EuBi2S4 (Pnma), (001) surface plane, terminated by S over S and Eu / DFT-r2SCAN / local magnetic moment of the topmost Eu atoms 6.80 μ_B
Na4CdP2 (R-3m), (10-14) surface plane, terminated by Na (out of NaP) over P (out of NaP) and Na / r2SCAN+rVV10 / E_surf 0.44 J m⁻²